gaseous Si(CH2tBu)F3⁻, doublet, anion of: trifluoro(neopentyl)silane by ωB97X-D3(BJ) (remark: the ion is at best metastable) -> lowest Hirshfeld atomic spin density among the F atoms 0.02, highest Hirshfeld atomic spin density on any F atom 0.10
gaseous SnMeF3⁻, doublet, anion of: trifluoro(methyl)tin by ωB97X-D3(BJ) -> lowest Hirshfeld atomic spin density among the F atoms 0.03, highest Hirshfeld atomic spin density on any F atom 0.12